hafnium tantalum tungsten silicide (Hf4TaW3Si4) in No. 121 (-2.25% biaxial strain in the (001) plane) was studied in LDA (remark: doubtful), where its density of states within about 0.4 eV of the Fermi level equals 0.454 states/eV per atom.
Within PBEsol, RuRh2In2Ga intermetallic in No. 139 is found to have a density of states within about 0.4 eV of the Fermi level of 0.403 states/eV per atom, a shear modulus (Hill average) of 73.65 GPa, a Young's modulus (Hill average) of 195.6 GPa, a highest zone-centre vibration of the computed cell of 235.1 cm⁻¹, an energy of mixing from RuRh2Ga3 and RuRh2In3 in the P4/mmm structure of 41.54 meV/atom and a Poisson's ratio (Hill average) of 0.328.
Sr2Pt2Si3Ge3 in No. 5 was studied in SG4, where its density of states within about 0.4 eV of the Fermi level equals 0.301 states/eV per atom and its energy of mixing from SrPtGe3 and SrPtSi3 in the I4mm structure equals 6.013 meV/atom.
Within HSE06, Nb2CoIr3 intermetallic in No. 12 is found to have a density of states within about 0.4 eV of the Fermi level of 0.625 states/eV per atom, a spin polarisation near the Fermi level of -6.94 % and a largest spin moment on one atom of 2.082 μB.
PtCoNi2Ge2 in P4mm was studied in r2SCAN, where its density of states within about 0.4 eV of the Fermi level equals 0.789 states/eV per atom, its highest zone-centre vibration of the computed cell equals 339.4 cm⁻¹ and its energy of mixing from PtNi3Ge2 and PtCo3Ge2 in the P4mm structure equals 32.94 meV/atom.
TaMo2 intermetallic in No. 123 was studied in r²SCAN+SOC, where its density of states within about 0.4 eV of the Fermi level equals 0.519 states/eV per atom.
Within r2SCAN, La6Sb3Se2S in No. 12 (-3% uniaxial strain along [010]) is found to have a density of states within about 0.4 eV of the Fermi level of 0.434 states/eV per atom, an energy relative to the unstrained cell of 14.97 meV/atom and a uniaxial stress, positive in tension of -5.380 GPa.
Within HSE06, Cd7S5SeTe in No. 160 is found to have a density of states within about 0.4 eV of the Fermi level of 0.074 states/eV per atom.